First-principles data

rSCAN run on Mn2AlGaN [P4/mmm] finished: magnetic moment = 1.20 μB per atom
HSE06 run on MoGeO4 [Pmmm, no. 47] finished: magnetic moment = 0.11 μB per atom
r2SCAN run on HfZr2CrC4 [P-1], C2/m order finished: magnetic moment = 0.24 μB per atom
PBEsol+SOC run on TiFePd2 [I4/mmm, no. 139] finished: magnetic moment = 0.59 μB per atom
PBEsol run on Nb4CrB6 [Cmmm, no. 65] finished: magnetic moment = 0.12 μB per atom
r2SCAN-L run on LaCoNb2O7Cl [P4/mmm, no. 123] finished: magnetic moment = 0.25 μB per atom
TM run on FeCo2Ge [P4/mmm] finished: magnetic moment = 1.36 μB per atom; vs experiment: FeCo2Ge (Fm-3m): saturation moment per atom 1.39 μB (at 4.2 or 5 K)
PBEsol run on TiNi2 [Fd-3m, no. 227], on the lattice of TiMo2 finished: magnetic moment = 0.19 μB per atom
PBEsol run on Fe2PdAlC [P4/mmm] finished: magnetic moment = 0.51 μB per atom
r2SCAN run on Nb3Co8Pt [P3m1, no. 156], at 3 GPa finished: magnetic moment = 1.10 μB per atom
rev-vdW-DF2 run on FeBi2 [I4/mcm, no. 140], spins up-up-down-down finished: magnetic moment = 0.00 μB per atom
vdW-DF-C09 run on TaMnNi5Rh [Pmmm, no. 47], +1.6% uniaxial strain along [010] finished: magnetic moment = 0.52 μB per atom